Calculated properties

Sn2SO, isolated sheet | hybrid DFT (HSE06) | computed E_gap: 2.21 eV
O3-NaCoO2 [R-3m], (11-20) surface, 4.3 Å film | PBE+U (remark: doubtful: so small a gap may close between the k-points) | computed E_gap: 0.08 eV
HfSnS4 [Cm, no. 8] | vdW-DF-cx | computed E_gap: 0.97 eV
silicon-I (111) surface, hydrogen-terminated film, 6.3 Å thick | hybrid DFT (HSE06) | computed E_gap: 2.14 eV [lab value: bulk Si (diamond, Fd-3m): band gap 1.14 eV (298 K)]
ZnSiCS [R3m] | PBE+D4 | computed E_gap: 0.00 eV
Pb3Se2Te (010) surface [P21/m, no. 11], film thickness 4.4 Å | DFT (PBEsol) | computed E_gap: 1.34 eV
Na4ZnCdS4 [I222, no. 23] | B3LYP | computed E_gap: 3.48 eV
CaSn3Se2S2 [P4/mmm, no. 123] | HSE03 | computed E_gap: 0.00 eV
BAlAsBi (11-20) surface [R3m, no. 160], film thickness 5.9 Å | MS2 | computed E_gap: 0.18 eV
SnPb2Mg3Se6 [C2/m, no. 12] | PBE0@PBE | computed E_gap: 1.64 eV
LaSi2NbO8 [I-4m2, no. 119] | DFT (PBEsol) | computed E_gap: 2.37 eV
ZnSiBi2 [I-42d, no. 122] | DFT (PBEsol) | computed E_gap: 0.00 eV
GeBi2S2Te2 [R3m, no. 160], isolated sheet, 2-layer stack | HSEsol (remark: doubtful) | computed E_gap: 0.54 eV
Mo4S5SeTe2 [Cm] | rev-vdW-DF2 | computed E_gap: 0.71 eV
HfZrS4, isolated sheet | HSE06@PBE | computed E_gap: 2.05 eV
AlGaAs2 [P4/mmm, no. 123] | PBE+D3(BJ) | computed E_gap: 0.00 eV